At the r2SCAN+rVV10 level, CsAgScCl5 in C2/c shows an EFG tensor eigenvalue V_zz for Cs of -5.93 ×10²¹ V/m², a η_Q(Cs) of 0.72, a Cs quadrupolar coupling constant C_Q (absolute value) of 0.492 MHz, a position of the highest-frequency peak in the cesium NQR spectrum of 0.100 MHz, an EFG tensor eigenvalue V_zz for Ag of 5.41 ×10²¹ V/m² and a η_Q(Ag) of 0.60. At the r2SCAN+rVV10 level, C5H12CuIN2S in P-1 shows an EFG tensor eigenvalue V_zz for Cu of -3.38 ×10²¹ V/m², a η_Q(Cu) of 0.20, a Cu quadrupolar coupling constant C_Q (absolute value) of 18.0 MHz, a position of the highest-frequency peak in the copper NQR spectrum of 9.05 MHz, an EFG tensor eigenvalue V_zz for S of 21.1 ×10²¹ V/m² and a η_Q(S) of 0.19. According to r2SCAN+U, AgMn4O8 in I4/m has an EFG tensor eigenvalue V_zz for Ag of 15.3 ×10²¹ V/m², a η_Q(Ag) of 0.00, an EFG tensor eigenvalue V_zz for Mn of 1.57 ×10²¹ V/m², a η_Q(Mn) of 0.66, a Mn quadrupolar coupling constant C_Q (absolute value) of 12.5 MHz and a position of the highest-frequency peak in the manganese NQR spectrum of 3.51 MHz. At the r2SCAN+rVV10 level, Rb3Tl2PaSe6 in C2/m shows an EFG tensor eigenvalue V_zz for Tl of -2.91 ×10²¹ V/m² and a η_Q(Tl) of 0.12. According to r2SCAN+rVV10, NiCoMnS3 in P21/m has an EFG tensor eigenvalue V_zz for Ni of 3.38 ×10²¹ V/m², a η_Q(Ni) of 0.95, a Ni quadrupolar coupling constant C_Q (absolute value) of 13.2 MHz, a position of the highest-frequency peak in the nickel NQR spectrum of 7.54 MHz, an EFG tensor eigenvalue V_zz for Co of -5.10 ×10²¹ V/m² and a η_Q(Co) of 0.51. According to r2SCAN meta-GGA, Ba2RhZn3Sn4 in P-4m2 has an EFG tensor eigenvalue V_zz for Ba of -1.89 ×10²¹ V/m², a η_Q(Ba) of 0.40, a Ba quadrupolar coupling constant C_Q (absolute value) of 10.8 MHz, a position of the highest-frequency peak in the barium NQR spectrum of 5.53 MHz, an EFG tensor eigenvalue V_zz for Rh of 1.41 ×10²¹ V/m² and a η_Q(Rh) of 0.00. According to r2SCAN+U, Li2VBr2Cl2 in Cmmm has an EFG tensor eigenvalue V_zz for Li of 0.008 ×10²¹ V/m², a η_Q(Li) of 0.06, a Li quadrupolar coupling constant C_Q (absolute value) of 0.0077 MHz, a position of the highest-frequency peak in the lithium NQR spectrum of 0.0038 MHz, an EFG tensor eigenvalue V_zz for V of -0.31 ×10²¹ V/m² and a η_Q(V) of 0.83. According to r2SCAN meta-GGA, La2MgRh4Ge3 in P-4m2 has an EFG tensor eigenvalue V_zz for La of -4.58 ×10²¹ V/m², a η_Q(La) of 0.91, a La quadrupolar coupling constant C_Q (absolute value) of 22.8 MHz, a position of the highest-frequency peak in the lanthanum NQR spectrum of 4.45 MHz, an EFG tensor eigenvalue V_zz for Mg of 0.27 ×10²¹ V/m² and a η_Q(Mg) of 0.00. At the r2SCAN+rVV10 level, K3La2ScSe6 in C2/m shows an EFG tensor eigenvalue V_zz for La of 4.99 ×10²¹ V/m², a η_Q(La) of 0.02, a La quadrupolar coupling constant C_Q (absolute value) of 24.8 MHz, a position of the highest-frequency peak in the lanthanum NQR spectrum of 5.32 MHz, an EFG tensor eigenvalue V_zz for Sc of -0.094 ×10²¹ V/m² and a η_Q(Sc) of 0.04. At the r2SCAN meta-GGA level, ordered Nb3W0.5Mo0.5 in Amm2 shows an EFG tensor eigenvalue V_zz for W of 3.28 ×10²¹ V/m², a η_Q(W) of 0.14, an EFG tensor eigenvalue V_zz for Mo of 1.20 ×10²¹ V/m², a η_Q(Mo) of 0.46, a Mo quadrupolar coupling constant C_Q (absolute value) of 0.636 MHz and a position of the highest-frequency peak in the molybdenum NQR spectrum of 0.184 MHz. According to r2SCAN meta-GGA, Y3Ag2Sn4 in C2/m has an EFG tensor eigenvalue V_zz for Ag of 2.40 ×10²¹ V/m² and a η_Q(Ag) of 0.05. At the r2SCAN meta-GGA level, NbCrSi in Pnma shows an EFG tensor eigenvalue V_zz for Nb of 3.48 ×10²¹ V/m², a η_Q(Nb) of 0.33, a Nb quadrupolar coupling constant C_Q (absolute value) of 26.9 MHz, a position of the highest-frequency peak in the niobium NQR spectrum of 4.45 MHz, an EFG tensor eigenvalue V_zz for Cr of 2.19 ×10²¹ V/m² and a η_Q(Cr) of 0.48. At the r2SCAN meta-GGA level, Ta2Nb10InSn3 in Pmmm shows an EFG tensor eigenvalue V_zz for Ta of -4.85 ×10²¹ V/m², a η_Q(Ta) of 0.95, a Ta quadrupolar coupling constant C_Q (absolute value) of 372 MHz, a position of the highest-frequency peak in the tantalum NQR spectrum of 71.9 MHz, an EFG tensor eigenvalue V_zz for In of -0.80 ×10²¹ V/m² and a η_Q(In) of 0.05. At the r2SCAN meta-GGA level, SrY2In2 in P4/mbm shows an EFG tensor eigenvalue V_zz for Sr of 6.67 ×10²¹ V/m², a η_Q(Sr) of 0.00, a Sr quadrupolar coupling constant C_Q (absolute value) of 49.2 MHz, a position of the highest-frequency peak in the strontium NQR spectrum of 8.20 MHz, an EFG tensor eigenvalue V_zz for Y of 5.98 ×10²¹ V/m² and a η_Q(Y) of 0.58. At the r2SCAN+U+rVV10 level, Rb4CoBr6 in Cc shows an EFG tensor eigenvalue V_zz for Co of 2.66 ×10²¹ V/m², a η_Q(Co) of 0.90, a Co quadrupolar coupling constant C_Q (absolute value) of 27.0 MHz and a position of the highest-frequency peak in the cobalt NQR spectrum of 5.28 MHz. According to r2SCAN meta-GGA, LaPd2Sb in R-3m has an EFG tensor eigenvalue V_zz for La of -8.30 ×10²¹ V/m², a η_Q(La) of 0.00, a La quadrupolar coupling constant C_Q (absolute value) of 41.3 MHz, a position of the highest-frequency peak in the lanthanum NQR spectrum of 8.86 MHz, an EFG tensor eigenvalue V_zz for Pd of 12.3 ×10²¹ V/m² and a η_Q(Pd) of 0.00. According to r2SCAN meta-GGA, Ni2Ir in Immm has an EFG tensor eigenvalue V_zz for Ni of 1.47 ×10²¹ V/m², a η_Q(Ni) of 0.96, a Ni quadrupolar coupling constant C_Q (absolute value) of 5.75 MHz and a position of the highest-frequency peak in the nickel NQR spectrum of 3.29 MHz. According to r2SCAN+rVV10, CaCoSi in P4/nmm has an EFG tensor eigenvalue V_zz for Ca of -0.93 ×10²¹ V/m², a η_Q(Ca) of 0.00, a Ca quadrupolar coupling constant C_Q (absolute value) of 0.913 MHz, a position of the highest-frequency peak in the calcium NQR spectrum of 0.196 MHz, an EFG tensor eigenvalue V_zz for Co of -3.19 ×10²¹ V/m² and a η_Q(Co) of 0.00. According to r2SCAN meta-GGA, Ta2FeAl3 in P63/mmc has an EFG tensor eigenvalue V_zz for Ta of 3.31 ×10²¹ V/m², a η_Q(Ta) of 0.00, a Ta quadrupolar coupling constant C_Q (absolute value) of 254 MHz, a position of the highest-frequency peak in the tantalum NQR spectrum of 54.3 MHz, an EFG tensor eigenvalue V_zz for Fe of 1.44 ×10²¹ V/m² and a η_Q(Fe) of 0.00. At the r2SCAN+rVV10 level, Cs2K3NiAs2 in P63/mmc shows an EFG tensor eigenvalue V_zz for Cs of -2.71 ×10²¹ V/m², a η_Q(Cs) of 0.34, a Cs quadrupolar coupling constant C_Q (absolute value) of 0.225 MHz, a position of the highest-frequency peak in the cesium NQR spectrum of 0.048 MHz, an EFG tensor eigenvalue V_zz for Ni of -1.82 ×10²¹ V/m² and a η_Q(Ni) of 0.63. At the r2SCAN+rVV10 level, Y3AlTe in C2/m shows an EFG tensor eigenvalue V_zz for Al of 1.22 ×10²¹ V/m², a η_Q(Al) of 0.35, an Al quadrupolar coupling constant C_Q (absolute value) of 4.32 MHz, a position of the highest-frequency peak in the aluminum NQR spectrum of 1.26 MHz, an EFG tensor eigenvalue V_zz for Te of -4.33 ×10²¹ V/m² and a η_Q(Te) of 0.49. According to r2SCAN+rVV10, BiInAl2Se6 in C2/c has an EFG tensor eigenvalue V_zz for Bi of -4.35 ×10²¹ V/m², a η_Q(Bi) of 0.98, a Bi quadrupolar coupling constant C_Q (absolute value) of 44.4 MHz, a position of the highest-frequency peak in the bismuth NQR spectrum of 6.79 MHz, an EFG tensor eigenvalue V_zz for In of -11.0 ×10²¹ V/m² and a η_Q(In) of 0.21. At the r2SCAN+rVV10 level, C14H10BrF3O4 in P-1 shows an EFG tensor eigenvalue V_zz for Br of 72.2 ×10²¹ V/m², a η_Q(Br) of 0.06, a Br quadrupolar coupling constant C_Q (absolute value) of 539 MHz and a position of the highest-frequency peak in the bromine NQR spectrum of 270 MHz. At the r2SCAN meta-GGA level, Ba2Zn2In in C2/m shows an EFG tensor eigenvalue V_zz for In of -1.11 ×10²¹ V/m², a η_Q(In) of 0.93, an In quadrupolar coupling constant C_Q (absolute value) of 20.8 MHz and a position of the highest-frequency peak in the indium NQR spectrum of 3.21 MHz.